Calculated properties

compound & system & functional & remark & result \\
\hline
reaction HfCp2Cl* → HfCp2* + Cl* on Hf/N-terminated HfN(100) & - & RPBE//rev-vdW-DF2 & this method puts whole depositions too far uphill & reaction energy (each species adsorbed separately) -0.35 eV \\
hydroxylated m-HfO$_{2}$($\bar{1}$11) with 2.3 terminal and 2.3 bridging OH groups per nm² & reaction O-Hf(NMe2)3* + O3 → O-Hf(NMe2)2(NMeCH2-OOOH)* (oxidant's insertion; following O-H* + Hf(NMe2)4 → O-Hf(NMe2)3* + HNMe2; the grafted Hf is bonded to two O of the surface), 1.31 nm² surface cell & HSE06-D3(BJ)//r2SCAN+rVV10 & not checked against measurements & reaction energy (from the separated reactants to the product, at the best site found) -2.79 eV \\
BHOC(CH$_{3}$)(CHC(CH$_{3}$)(O))* → acac* + BH* on Rh(100) & acac: acetylacetonate & RPBE//rev-vdW-DF2 & not checked against measurements; a bond is so stretched that an adsorbate may be little more than its pieces & reaction energy (each species adsorbed separately) -0.39 eV \\
H/Ge(111) at a coverage of one H on every top-layer Ge atom & etch step (*Ge)SiH2(OH) → *GeH + SiH(OH)(g) (SiH(OH) leaving), 1.25 nm² surface cell & rev-vdW-DF2//r2SCAN+rVV10 & r2SCAN+rVV10 missed its lab check on desorption & reaction energy (to the separated products) 2.29 eV \\
low-density a-SiO$_{2}$ & reaction Si-O + HCl → Si-Cl + H-O of one molecule with one Si-O bond, min. found across such bonds & r2SCAN on r2SCAN+rVV10 geometries & the same calculation in r2SCAN+rVV10 missed its lab check on reaction energies; the glass is a bond-switching model & reaction energy (from the free gas and the empty glass, negative if favourable) -0.05 eV \\
dissociation of adsorbed AlBr$_{3}$ into AlBr$_{2}$* and Br* on Al-terminated ZrAl$_{3}$(110) (D0₂₃ structure) & - & r2SCAN+rVV10//rev-vdW-DF2 & this method puts whole depositions too far uphill & reaction energy (each species adsorbed separately) -0.10 eV \\
Ge(001)-(2×1)-H surface & reaction GeH3(g) + H* → GeH4(g) (abstraction by a radical) at a surface Sn atom next to Ge, 2.56 nm² surface cell & rev-vdW-DF2//r2SCAN+rVV10 & not checked against measurements & reaction energy (from the separated reactants to the separated products) -1.01 eV; reaction energy (from the separated reactants to the adsorbed products, before desorption) -1.15 eV; desorption energy of the gaseous product 0.14 eV \\
reaction Al(CH3CH(CH2)CH3)(dmap)* → Al(dmap)* + CH3CH(CH2)CH3* on Al-terminated NiAl(100) & dmap: 1-dimethylamino-2-propoxide & rev-vdW-DF2 & this method puts whole depositions too far uphill & reaction energy (each species adsorbed separately) -0.26 eV \\
the reaction Al(acac)(CH3)* → Al(acac)* + CH3* on Al/Ru-terminated RuAl(110) & acac: acetylacetonate & optB88-vdW//rev-vdW-DF2 & this method puts whole depositions too far uphill & reaction energy (each species adsorbed separately) 0.41 eV \\
otherwise bare Si(001)-2×1 with a single-atomic-layer Ge termination & reaction AsH2* → AsH* + H* (decomposition of an adsorbed fragment; the group's H moves to a surface Ge atom that is two bonds from its site, and its As atom bonds to a surface Ge atom that is two bonds from its site) at the two atoms of one dimer (Ge-AsH2 and Ge-H), 2.36 nm² surface cell & HSE06-D3(BJ)//r2SCAN+rVV10 & not checked against measurements; a bare dimer is flat rather than buckled in some state & reaction energy (to the product, at the best site found) -0.31 eV \\
scission of surface-bound CF$_{3}$C(O)$_{2}$CC(CF$_{3}$)O into surface-bound CC(CF$_{3}$)O and CF$_{3}$C(O)O on Ir(100) & - & optB88-vdW//rev-vdW-DF2 & not checked against measurements & reaction energy (each species adsorbed separately) -0.63 eV \\
dimer-reconstructed Si(100)-(2×1) surface with each dimer atom capped by one F & etch step Cl(g) → Cl (on its neighbour Si), with none of the surface's bonds parted (the first reaction of Cl• near the Si-Si back bond of (*Si)2SiF2; once the site has reacted with 1 F2), 1.18 nm² surface cell & RPBE//r2SCAN+rVV10 & not checked against measurements; the path was followed in a higher electronic state; without the halogen atom's spin-orbit coupling & reaction energy (from the separated reactants to the product) -0.92 eV \\
splitting of SiCl$_{2}$N(CH$_{3}$)$_{2}$* into N(CH$_{3}$)$_{2}$* and SiCl$_{2}$* on the (010) face of NiSi terminated by nickel and silicon (b the shortest axis, c the longest) & - & RPBE//rev-vdW-DF2 & not checked against measurements & reaction energy (each species adsorbed separately) -0.30 eV \\
the reaction Mo(N(CH3)2)4(NH)* + H* → Mo(N(CH3)2)3(NH)* + HN(CH3)2* on Mo/N-terminated β-Mo2N(001) & - & rev-vdW-DF2 & this method puts whole depositions too far uphill & reaction energy (each species adsorbed separately) -0.92 eV \\
reaction Mo(CH2CHCH2)Cp(CO)2* + O* → MoCp(CO)2* + CH2CH(CH2)O* on Mo(111) & - & optB88-vdW//rev-vdW-DF2 & this method puts whole depositions too far uphill & reaction energy (each species adsorbed separately) 0.66 eV \\
elementary step CH$_{3}$CH$_{2}$OH* ⟶ CH$_{3}$CH$_{2}$O* + H* on a Ru(0001) surface precovered with 2,3-dimethylbutadiene at 1.3 nm⁻² & 1.59 nm² cell, dmbd: 2,3-dimethylbutadiene & RPBE//rev-vdW-DF2 & not checked against measurements & reaction energy (each species adsorbed separately) -0.49 eV \\
the reaction SiHCl* → SiH* + Cl* on Si/Ti-terminated Ti5Si3(0001) & - & r2SCAN+rVV10//rev-vdW-DF2 & not checked against measurements; run without spin, with rev-vdW-DF2's change with spin added; the program warned about an electronic state & reaction energy (each species adsorbed separately) -1.14 eV \\
the reaction AlH3I* + Cu* → AlH2I* + CuH* on Al/Cu-terminated η2-CuAl(001) (axes b < c < a) & - & rev-vdW-DF2 & this method puts whole depositions too far uphill & reaction energy (each species adsorbed separately) -0.29 eV \\
reaction Al(CH3CH(CH2)CH3)2(Cp)* → Al(CH3CH(CH2)CH3)2* + (Cp)* on Al/Cu-terminated θ-CuAl2(101) & - & optB88-vdW//rev-vdW-DF2 & this method puts whole depositions too far uphill & reaction energy (each species adsorbed separately) -0.18 eV \\
amorphous La2Si2O7 & reaction Si-O + H2 → Si-H + H-O of one molecule with one Si-O bond, at one 1.61 Å bond picked as typical, with the attacked Si bonded to 4 O, and the leaving O to 1 Si and 2 La at angles of 95° and 139° to the bond & r2SCAN on r2SCAN+rVV10 geometries & the same calculation in r2SCAN+rVV10 missed its lab check on reaction energies; a learned potential made the glass; other bonds change too; the search is unsure in glasses with a metal; the attacked bond doesn't fully break & reaction energy (from the free gas and the empty glass, negative if favourable) 1.60 eV \\
amorphous LaAlO3 & reaction La-O + HCl → La-Cl + H-O of one molecule with one La-O bond, mean over 3 typical bonds & rev-vdW-DF2 on r2SCAN+rVV10 geometries & the same calculation in r2SCAN+rVV10 missed its lab check on reaction energies; a learned potential made the glass; the search is unsure in glasses with a metal; at some sites the attacked bond doesn't fully break; at some sites it includes a lasting rearrangement of the glass & reaction energy (from the free gas and the empty glass, negative if favourable) 0.02 eV \\
the reaction cyclo[CCHCHCHCHCH]* → cyclo[CCCHCHCHCH]* + H* on Pt(111) & - & r2SCAN+rVV10//rev-vdW-DF2 & not checked against measurements & reaction energy (each species adsorbed separately) 0.18 eV \\
SiH$_{3}$SiH* → SiH$_{3}$* + SiH* on the Mo/Si-terminated tetragonal MoSi$_{2}$(110) surface & - & rev-vdW-DF2 & not checked against measurements & reaction energy (each species adsorbed separately) 0.13 eV \\
the reaction C2H4* → 2 CH2* on Co/Si-terminated CoSi2(110) & - & optB88-vdW//rev-vdW-DF2 & not checked against measurements & reaction energy (each species adsorbed separately) -0.13 eV \\